Calculations on the ligand transfer F* + TiCl4 → Cl* + TiFCl3, which hands Cl to a top Hf atom (originally bonded to 5 F and 3 O; already with 1 Cl in place of as many F) on fluorinated monoclinic HfO2(-111), with 18.3 F per nm² (1.31 nm² cell) with r²SCAN+rVV10 (remark: not checked against measurements; the starting surface has a lower form; the surface is metastable, as it has a lower form) yield an energy of the most strongly bound state found relative to the separated reactants of -1.15 eV.
Calculations on the ligand transfer F* + HCl → Cl* + HF, which hands Cl to the added Hf atom (originally bonded to 6 F) on HfF4(100) with a single HfF4 unit added (simulation cell with a 1.52 nm² cross-section parallel to the surface) with ωB97M-V//r²SCAN+rVV10 (remark: not checked against measurements) yield an energy of the most strongly bound state found relative to the separated reactants of -0.67 eV and a ΔE_r from the lowest-energy bound state found to the separated products of 0.92 eV.
Calculations on the ligand transfer F* + SiHCl(CH3)2 → H* + SiFCl(CH3)2, which hands H to a top Ga atom (originally bonded to 3 F and 2 O) on fluorinated β-Ga2O3 (010) surface with an F coverage of 11.6 nm⁻² (simulation cell with a 1.37 nm² cross-section parallel to the surface) with r²SCAN+rVV10 (remark: not checked against measurements; the surface is metastable, as it has a lower form) yield an energy of the most strongly bound state found relative to the separated reactants of -1.73 eV and a ΔE_r from the lowest-energy bound state found to the separated products of 1.16 eV.